[transition-state theory on r2SCAN+rVV10] densified amorphous SiO2, reaction Si-O + H2O → Si-OH + H-O of one molecule with one Si-O bond, at one 1.62 Å bond picked as typical, with the attacked Si bonded to 4 O, and the leaving O to 2 Si at an angle of 137° to the bond (remark: not checked against measurements; the glass is a bond-switching model; other bonds change too; may be several orders of magnitude too high; includes the molecule's move from another atom, where it may react more easily; rough, as the saddle's unstable mode wasn't resolved; the attacked bond doesn't fully break; no tunnelling or back reaction): log10 of the rate constant in s⁻¹ (once the molecule is beside the bond, 25 °C) = -20.0
[LAK on r2SCAN geometries] low-density amorphous InGaZnO₄ (4.75 g/cm³), O atom (bonded to 2 In, 1 Ga and 1 Zn; 3.82 Å from the defect) at interstitial H (charge +1; as a hydroxyl; nearest metals Zn at 2.6 Å, In at 2.6 Å, In at 2.7 Å, Ga at 3.3 Å and Ga at 3.6 Å) (remark: such values missed their lab check; a learned potential made the glass; includes a lasting rearrangement of the glass; the sign means little, as η is near 1): quadrupole coupling C_Q of ¹⁷O = -2.59 MHz